| Formula | Symmetry | Method | Result |
|---|---|---|---|
| NaBiSn2S4 | Fmm2 | DFT-r2SCAN | d_NN(Bi–S) 2.64 Å; d_NN(Sn–S) 2.74 Å; d_NN(Na–S) 2.91 Å |
| Tl2CuCrSe4 | C2/c | r2SCAN+rVV10 | d_NN(Cr–Se) 2.27 Å; d_NN(Cu–Se) 2.40 Å; d_NN(Tl–Se) 3.20 Å |
| RbEuZnS3 | Cmcm | r2SCAN+rVV10 | d_NN(Zn–S) 2.30 Å; d_NN(Eu–S) 2.78 Å; d_NN(Rb–S) 3.33 Å |
| Sr3In3Ga8 | Immm | DFT-r2SCAN | smallest gallium–gallium separation d_min 2.60 Å; d_NN(In–Ga) 2.82 Å; smallest indium–indium separation d_min 3.16 Å; d_NN(Sr–Ga) 3.30 Å |
| MgRh6Cu | C2/m | DFT-r2SCAN | d_NN(Rh–Cu) 2.65 Å; smallest rhodium–rhodium separation d_min 2.65 Å; d_NN(Mg–Rh) 2.69 Å |
| CsLiCuBr4 | P-1 | r2SCAN+rVV10 | d_NN(Cu–Br) 2.36 Å; d_NN(Li–Br) 2.55 Å; d_NN(Cs–Br) 3.67 Å |
| Ni3VSeS3 | R3m | DFT-r2SCAN | d_NN(V–S) 2.20 Å; d_NN(Ni–S) 2.23 Å; d_NN(V–Se) 2.33 Å |
| SrRh4As2 | P4_2/mnm | DFT-r2SCAN | d_NN(Rh–As) 2.50 Å; d_NN(Sr–As) 3.00 Å |